DFT results

With r²SCAN, we obtain for Y2MgNi9 (R3m) a saturation magnetic polarisation Js of 0.18 T and a DOS spin polarization at EF of -46 %. Calculations on TlPu3Br8 (R-3m) with r2SCAN+rVV10 yield a saturation magnetic polarisation Js of 0.40 T and a DOS spin polarization at EF of 100 %. With r2SCAN+rVV10, we obtain for Cu(BF4)2 (C2/m) a saturation magnetic polarisation Js of 0.093 T. Calculations on Ba3Sr3ZnIn2 (P-62m) with r²SCAN yield a saturation magnetic polarisation Js of 0.054 T and a DOS spin polarization at EF of -55 %. With r²SCAN, we obtain for Pd4Pt3Ag2 (C2/m) a saturation magnetic polarisation Js of 0.077 T and a DOS spin polarization at EF of -10 %. With r²SCAN, we obtain for Co21In2B6 (Fm-3m) a saturation magnetic polarisation Js of 1.14 T and a DOS spin polarization at EF of -53 %. Calculations on GaCrGeO6 (P4_2nm) with r2SCAN+U yield a saturation magnetic polarisation Js of 0.14 T and a DOS spin polarization at EF of 100 %. With r2SCAN+rVV10, we obtain for C22H36CuN6O12 (P-1) a saturation magnetic polarisation Js of 0.018 T. Calculations on MnAm6Si2S14 (P3) with r²SCAN yield a saturation magnetic polarisation Js of 0.95 T and a DOS spin polarization at EF of 100 %. Calculations on RaPu(PO4)2 (C2/c) with r2SCAN+U yield a saturation magnetic polarisation Js of 0.29 T. With r2SCAN+U, we obtain for Ra2V3HP6O22 (P-1) a saturation magnetic polarisation Js of 0.16 T. Calculations on YCo5P3 (Cmcm) with r²SCAN yield a saturation magnetic polarisation Js of 0.31 T and a DOS spin polarization at EF of 35 %. With r²SCAN, we obtain for Mn2RuPt9 (P4/mmm) a saturation magnetic polarisation Js of 0.88 T and a DOS spin polarization at EF of 5 %. With r²SCAN, we obtain for CsK2NpO4 (C2/m) a saturation magnetic polarisation Js of 0.14 T. Calculations on Ti2Fe4GaAl (P4/mmm) with r²SCAN yield a saturation magnetic polarisation Js of 0.27 T and a DOS spin polarization at EF of -73 %. Calculations on C14H30CuN8O2S2 (P-1) with r2SCAN+rVV10 yield a saturation magnetic polarisation Js of 0.024 T. Calculations on Li2Yb5O4(BO3)3 (P2_1/m) with r²SCAN yield a saturation magnetic polarisation Js of 0.087 T. With r²SCAN, we obtain for Ag(BF4)3 (R3c) a saturation magnetic polarisation Js of 0.11 T. Calculations on MoO2 (Pnma) with r2SCAN+U yield a saturation magnetic polarisation Js of 0.65 T and a DOS spin polarization at EF of 100 %. Calculations on SrNpVO6 (P312) with r2SCAN+U yield a saturation magnetic polarisation Js of 0.18 T. Calculations on CaCo2P2 (I4/mmm) with r²SCAN yield a saturation magnetic polarisation Js of 0.23 T and a DOS spin polarization at EF of 21 %. With r2SCAN+U, we obtain for SrLaMnFeO6 (Cm) a saturation magnetic polarisation Js of 0.80 T. With r²SCAN, we obtain for MnPd14Te (Amm2) a saturation magnetic polarisation Js of 0.081 T and a DOS spin polarization at EF of -23 %. Calculations on TlPbVBr6 (P312) with r2SCAN+U+rVV10 yield a saturation magnetic polarisation Js of 0.076 T. Calculations on Ce3ZnAlS7 (P6_3) with r²SCAN yield a saturation magnetic polarisation Js of 0.13 T. Calculations on Ti4MnFe (P4/mmm) with r²SCAN yield a saturation magnetic polarisation Js of 0.29 T and a DOS spin polarization at EF of 0.0 %. Calculations on VRuRhGa (F-43m) with r²SCAN yield a saturation magnetic polarisation Js of 0.22 T and a DOS spin polarization at EF of 94 %. Calculations on Ce4AsP3 (Pmmm) with r2SCAN+rVV10 yield a saturation magnetic polarisation Js of 0.20 T and a DOS spin polarization at EF of 86 %. With r²SCAN, we obtain for MoRh3Pt12 (P4/mmm) a saturation magnetic polarisation Js of 0.15 T and a DOS spin polarization at EF of -11 %. With r²SCAN, we obtain for Cs3HfF8 (I-42m) a saturation magnetic polarisation Js of 0.048 T and a DOS spin polarization at EF of -100 %. With r²SCAN, we obtain for Ce3PuN6 (P-1) a saturation magnetic polarisation Js of 0.15 T. With r2SCAN+U, we obtain for SrFe3Cr9O19 (P6_3/mmc) a saturation magnetic polarisation Js of 0.42 T.